Calculated properties

With GGA-PBEsol, we obtain for the (10-10) surface of MgLaPd (space group P-62m) (6.6 Å film) a γ_surf of 1.09 J/m2.
Calculations on BiAlTe₃(010) (space group P2₁/m, No. 11) (film 12.4 angstroms in thickness) with LDA (remark: doubtful: it includes the strain energy of another functional's geometry) yield a γ_surf of 0.26 J/m2.
With HSE, we obtain for BaCa₂Mg₂In₂(11-20) (space group R-3m, No. 166) (film 7.6 angstroms in thickness) (remark: doubtful: it includes the strain energy of another functional's geometry) a γ_surf of 0.69 J/m2.
With r²SCAN, we obtain for TlCNS(010) (space group Pbcm, No. 57) (film 10.0 angstroms in thickness) a γ_surf of 0.17 J/m2.
Calculations on Ta₂NbCN₂(11-20) (space group P3m1, No. 156) (film 8.9 angstroms in thickness) with GGA-PBEsol yield a γ_surf of 3.18 J/m2.
With LDA, we obtain for MoPt(101) (space group P4/mmm, No. 123) (film 6.8 angstroms in thickness) (remark: doubtful: it includes the strain energy of another functional's geometry) a γ_surf of 2.66 J/m2.
Calculations on Ca₂Ni(001) (space group Cmcm, No. 63) (film 4.0 angstroms in thickness) with GGA-PBEsol yield a γ_surf of 0.73 J/m2.
With GGA-PBEsol, we obtain for Ta₂MoO₆(001) (space group P4₂/mnm, No. 136) (film 12.8 angstroms in thickness) a γ_surf of 2.36 J/m2.
Calculations on MgPbSe₂(100) (space group C2/m, No. 12) (film 16.2 angstroms in thickness) with WC (remark: doubtful: it includes the strain energy of another functional's geometry) yield a γ_surf of 0.75 J/m2.
Calculations on RuNi₅(001) (space group Pmmn, No. 59) (film 10.0 angstroms in thickness) with r2SCAN+rVV10 yield a γ_surf of 2.93 J/m2.
With r2SCAN+rVV10, we obtain for Ge₂Si₂C(100) (space group Imm2, No. 44) (film 7.1 angstroms in thickness) (remark: doubtful: it includes the strain energy of another functional's geometry) a γ_surf of 1.44 J/m2.
Calculations on Ta₅W(010) (space group Cmmm, No. 65) (film 20.8 angstroms in thickness) with LDA (remark: doubtful: it includes the strain energy of another functional's geometry) yield a γ_surf of 2.68 J/m2.
With BEEF-vdW, we obtain for the (110) surface of MgGa5 (space group C2/m) (11.0 Å film) (remark: doubtful: it includes the strain energy of another functional's geometry) a γ_surf of 0.51 J/m2.
Calculations on Ta₂CN(11-20) (space group P-6m2, No. 187) (film 8.9 angstroms in thickness) with GGA-PBEsol yield a γ_surf of 3.12 J/m2.
Calculations on TiNbSi(10-10) (space group P-62m, No. 189) (film 5.9 angstroms in thickness) with GGA-PBEsol yield a γ_surf of 2.78 J/m2.
With HSE, we obtain for Au₄Cu₂Zn₃(010) (space group C2/m, No. 12) (film 5.7 angstroms in thickness) (remark: doubtful: it includes the strain energy of another functional's geometry) a γ_surf of 1.15 J/m2.
Calculations on Nb₂FeGa₃(10-10) (space group P6₃/mmc, No. 194) (film 4.4 angstroms in thickness) with HISS (remark: doubtful: it includes the strain energy of another functional's geometry) yield a γ_surf of 1.87 J/m2.
Calculations on a (110)-oriented surface of Cs₂RuCl₆ (caesium hexachlororuthenate(IV)) (space group Fm-3m, No. 225) (film 14.3 angstroms in thickness) with r²SCAN (remark: doubtful: the reference from which the result counts may be unsound) yield a γ_surf of 0.07 J/m2.
With GGA-PBEsol, we obtain for MnNiCu₂(100) (space group I4/mmm, No. 139) (film 7.0 angstroms in thickness) a γ_surf of 2.16 J/m2.
Calculations on the (010) surface of TiAl5 (space group C2/m) (12.8 Å film) with MACE-MPA-0 (machine-learned potential) yield a γ_surf of 1.00 J/m2.
Calculations on Pd₅Ag(010) (space group Cmmm, No. 65) (film 5.9 angstroms in thickness) with HSE (remark: doubtful: it includes the strain energy of another functional's geometry) yield a γ_surf of 1.45 J/m2.
With HSE, we obtain for ZrSSe(010) (space group Pnma, No. 62) (film 7.7 angstroms in thickness) a γ_surf of 0.70 J/m2.
Calculations on the (11-20) surface of Nb4CuGaC2 (space group P-6m2) (7.8 Å film) with MACE-MPA-0 (machine-learned potential) yield a γ_surf of 2.02 J/m2.
With vdW-DF3-opt1, we obtain for ordered In₀.₅Ga₀.₅S(010) (space group P2₁/m, No. 11) (film 7.3 angstroms in thickness) (remark: doubtful: it includes the strain energy of another functional's geometry) a γ_surf of 0.32 J/m2.
With LDA, we obtain for HfNiGe(110) (space group F-43m, No. 216) (film 12.3 angstroms in thickness) (remark: doubtful: it includes the strain energy of another functional's geometry) a γ_surf of 2.53 J/m2.
With HISS, we obtain for Nb₅Ru₆Pt(001) (space group Immm, No. 71) (film 12.7 angstroms in thickness) (remark: doubtful: it includes the strain energy of another functional's geometry) a γ_surf of 3.02 J/m2.
With SG4, we obtain for 2H-silver aluminium oxide(10-10) (film 7.5 angstroms in thickness) (remark: doubtful: it includes the strain energy of another functional's geometry) a γ_surf of 0.99 J/m2.
Calculations on ordered Ba₁.₅Sr₁.₅Mg(100) (space group Immm, No. 71) (film 8.9 angstroms in thickness) with SG4 (remark: doubtful: it includes the strain energy of another functional's geometry) yield a γ_surf of 0.41 J/m2.
Calculations on Zr₂ZnAl(100) (space group I4/mmm, No. 139) (film 4.3 angstroms in thickness) with GGA-PBEsol yield a γ_surf of 1.73 J/m2.
With r²SCAN, we obtain for wurtzite manganese monoselenide(10-10) (film 3.6 angstroms in thickness) (remark: not the ground state) a γ_surf of 0.39 J/m2.
Calculations on Pt₂AuZn₃(110) (space group P4/mmm, No. 123) (film 6.0 angstroms in thickness) with PET-OMat-S (machine-learned potential) yield a γ_surf of 1.20 J/m2.
Calculations on the (110) surface of CaMgLaAg (space group P4mm) (5.3 Å film) with PET-MAD-S 1.6 (machine-learned potential) yield a γ_surf of 0.70 J/m2.